Calculated properties

formula; space group; system; method; remark; electron affinity [eV]
InSbS₂Se; P2₁/m; nanosheet, 2 monolayers; rVV10; -; 4.5
NiWO₄ (001); P2₁/c; 10.0 Å thick film; PBEsol+U; -; 4.9
LiScSi₂O₆ clinopyroxene (001); C2/c; 5.0 Å thick film; PBEsol; -; 3.0
KICl2; P63/mmc; (11-20) surface, 7.5 Å film; r2SCAN; -; 3.6
Li2PbO3; -; (010) film, about 14 Å thick, with Zr for the outermost Pb; vdW-DF-cx; -; 5.0
LiMnF4; P21/c; (001) surface, 13.1 Å film; PBEsol; -; 5.3
BaMgSi; Pnma; (010) surface, 11.9 Å film; HISS+SOC; -; 2.7
In₂SnO₅ (001); Cmcm; 10.5 Å thick film; HSE06; -; 4.6
ZrGeSSe3; Cmc21; sheet, 1 layer; r2SCAN; -; 4.0
YSc₂N₃ (100); P2₁/m; 16.9 Å thick film; PBEsol; -; 2.7
double perovskite Ca₂CrSbO₆ (010); -; 11.0 Å thick film; r2SCAN; -; 4.8
HfGeO₄ (010); Cmmm; 9.9 Å thick film; HSE06@PBE; -; 5.5
Ga₄AlN₂P₃ (11-20); R3m; 5.4 Å thick film; optB88-vdW; -; 4.7
tetragonal YNbO₄ (001); -; 5.4 Å thick film; SCAN+rVV10; -; 2.8
ordered Ga₀.₇₅Al₀.₂₅P₀.₅Sb₀.₅ (11-20); P3m1; 4.1 Å thick film; HSE06; -; 3.6
CaAl₂Se₄; -; thin film exposing the (100) face, film thickness ~7 Å, plane indexed on the ordered lattice; HSE06; -; 2.9
PbSnSe2; -; neutral Se-on-Pb antisite in a sheet, 36-atom cell; HSE06; doubtful; 4.9
AsSBr; P2₁/m; nanosheet, 1 ML; rVV10; -; 5.0
CuPS (010); Pnma; 5.3 Å thick film; HSE06; -; 3.4
arsenopyrite-type FeAsTe (010); -; 12.1 Å thick film; PBEsol; -; 4.9
CdIn₄Sb₄S (11-20); R3m; 6.8 Å thick film; LDA; -; 4.5
SrCaNI; R-3m; (11-20) surface, 5.8 Å film; HSE06; -; 2.2
VOF (100); P4₁2₁2; 9.2 Å thick film; r2SCAN; -; 5.1
K₂HgCl₄ (001); C2/m; 13.8 Å thick film; PBEsol; -; 3.2
Na₄UO₅ (001); I4/m; 6.9 Å thick film; HSE06; -; 1.1
TeSe₅ (100); C2; 10.5 Å thick film; LDA; -; 5.1
Li₃NbO₄ (100); I4/mmm; 8.2 Å thick film; HISS+SOC; -; 2.6
Ba₂MgB₂S₆ (100); C2/m; 5.0 Å thick film; r2SCAN; -; 1.8
Sb₂S₃; P2₁/m; nanosheet, 3 monolayers; HSE06+D3(BJ); -; 3.9
AlBN₂ (11-20); R3m; 4.3 Å thick film; PBEsol; -; 3.8
Mg₂ZnO₃ (001); P4/nmm; 12.7 Å thick film; r2SCAN; -; 3.0
ordered Ga₀.₄Al₀.₆As (010); Cm; 4.0 Å thick film; r2SCAN; -; 3.6